Simulation summary

Within r²SCAN+rVV10, tetragonal Cs3SiF7 (space group P4/mbm) is found to have a shear modulus of 13 GPa and a Young's modulus of 35 GPa.